## Sb4SeTe5, 2D sheet, strained +2% along both in-plane axes
PET-MAD-S 1.6 (machine-learned potential) results
lowest zone-centre optic mode frequency (negative when imaginary): 25.90 cm⁻¹

## HgZn3S4 (Pm), biaxially strained by +1% in the (010) plane
GGA-PBEsol results
lowest zone-centre optic mode frequency (negative when imaginary): 33.06 cm⁻¹

## Fe6PtCu (P4/mmm), in the Fe6PtAu lattice
GGA-PBEsol results
mean nearest-neighbour (NN) spacing: 2.574 Å
mean distance d_avg of the 12 nearest atoms from the Cu site: 2.578 Å

## Li2O (Fm-3m), +2% biaxial strain in the (111) plane, other dimensions held
HSE06@PBE results
computed band gap: 6.56 eV
expt.: unstrained Li2O (Fm-3m): band gap 8.0 eV (single crystal)

## Mn3RhN (Pm-3m)
GGA-PBE results
remark: doubtful
electronic density of states near the Fermi level (within about 0.2 eV): 1.347 states/eV per atom

## TiGeO4 (Pmn21)
CHGNet 0.3.0 (machine-learned potential) results
volume per atom: 10.2 A^3/atom

## YMnCo (Imma), ε_biax = +2% in the (001) plane, all other strains zero
GGA-PBEsol results
mean nearest-neighbour (NN) spacing: 2.652 Å
smallest first-neighbour distance of cobalt: 2.533 Å
longest center-to-vertex distance in the Co coordination polyhedron: 3.038 Å

## Fe (Fm-3m)
WC results
c12: 100.1 GPa
c44: 238.9 GPa

## CoNi2TiAl4 (Pmmm)
GGA-PBEsol results
volume per atom: 12.8 A^3/atom

## ReAg (Cmmm)
AM05 results
volume per atom: 15.6 A^3/atom

## WMoCo6 (P-6m2), -1% uniaxial strain parallel to [11-20]
GGA-PBE results
volume per atom: 11.5 A^3/atom

## Mg5HgS6 (P3m1)
r²SCAN results
formation energy: -1.41 eV atom⁻¹

## Ni3In2Sb2 (C2/m)
LAK results
electronic density of states near the Fermi level (within about 0.2 eV): 0.384 states/eV per atom

## Sb2SeTe2, 2D sheet
HSEsol results
computed direct gap Eg,dir: 1.185 eV

## ilmenite-type MnNiO3 (R-3), -2.4% biaxial strain in the (11-20) plane
GGA-PBEsol results
magnetic moment: 0.20 μ_B/atom
expt.: unstrained MnNiO3 (ilmenite, R-3): saturation moment per atom 0.14 μB (approximate, per formula unit)

## TaNbCN (R3m)
GGA-PBE results
electronic density of states near the Fermi level (within about 0.2 eV): 0.294 states/eV per atom
⟨vF⟩: 7.918 10⁵ m/s